Computed values

compound; space group; case; functional; DOS within ~0.2 eV of E_F [states/eV per atom]; ⟨v_F⟩ [10⁵ m/s]
OsPdP; F-43m; lattice fixed to that of OsPdAs; r²SCAN+SOC; 0.468; 6.365